Task: estimate the r²SCAN+rVV10 result for SrLaCuTe2Se (Cmcm).
Answer: hole effective mass along [100] 0.76 m_e, hole effective mass along the c axis 0.99 m_e and mh* (∥ b) 1.1 m_e

Q: What does r²SCAN+rVV10 give for Ga2Po5 (I4/m)?
A: The energy separation ΔE to the next valence band is 0.14 eV.